Computed values

Li2Cu5Zn5 in P3m1 by r²SCAN => volumetric mass density 7.30 g/cm³, decomposition energy ΔE_d (compound minus competing phases) 19 meV per atom, atomization energy per atom 2.62 eV atom⁻¹, density of states at the Fermi level 0.27 per eV per atom
SiS2F12 in R-3m, (0001) face by r²SCAN+rVV10 => E_surf 0.1 J/m2